We ran PBE+D3(BJ) on ordered In<sub>0.5</sub>Ga<sub>1.5</sub>O<sub>3</sub> (Cm, monoclinic) and found that its electron effective mass is 0.22 m₀.